First-principles data

Q: What does vdW-DF-cx give for triclinic ordered ReSe0.5S1.5 (space group P-1)?
A: The magnetic moment is 0.00 Bohr magnetons per atom.

Q: What does hybrid DFT (HSE06) give for tetragonal NdTeSe (space group P4/nmm) (remark: 4f levels left out)?
A: The calculated band-gap energy is 0.00 eV.

Task: estimate the DFT (r2SCAN) result for the cubic Ga3Rh3Ge4(110) surface (space group Im-3m).
Answer: surface energy 1.26 J/m^2

Q: What does BSE on r²SCAN give for rhombohedral Al3MgNOF12 (space group R3m)?
A: The O K-edge linear dichroism is 15.39 Mb and the Bethe-Salpeter exciton binding energy E_b of the first O 1s absorption peak is 8.5 eV.

Q: What does r²SCAN+rVV10 give for RbB4N4 (space group P-6m2)?
A: The theoretical density is 1.89 g/cc, the energy relative to the most stable decomposition products is 45 meV atom⁻¹, the cohesion energy is 6.23 eV atom⁻¹ and the DOS at E_F is 0.09 per eV per atom.

Q: What does DFT (r2SCAN) give for orthorhombic SnIn2MgN4 (space group Pmn21)?
A: The cell volume per atom is 14.8 Å3/atom.

Q: What does DFT (r2SCAN) give for hexagonal Ta3AlO6 (space group P6322)?
A: The E_form is -2.69 eV atom⁻¹.

Task: estimate the DFT (r2SCAN) result for orthorhombic ScCa3Ge4 (space group Pmm2).
Answer: cell volume per atom 23.0 Å3/atom

Q: What does r²SCAN+D4 give for the (001) surface of TiV6O17 (space group C2/m)?
A: The surface energy is 0.08 J/m^2.

Q: What does derived from AMSET without the carriers' screening of phonons (r²SCAN's bands fitted to HSE06's, with spin-orbit coupling), and from the phonons' Boltzmann equation (r²SCAN+rVV10) give for monoclinic ordered SnTe0.2S0.8 (space group Cc) (temperature: 300)?
A: The figure of merit zT at 600 K and optimal hole doping, with κ_l scaled from its 300 K value is 0.48.

Task: estimate the DFT (r2SCAN) result for the orthorhombic AgPd4La(100) surface (space group Cmmm).
Answer: surface energy 1.27 J/m^2

Q: What does r²SCAN+rVV10 give for Ca2PtAg (space group Fm-3m)?
A: The cell volume per atom is 22.1 Å3/atom.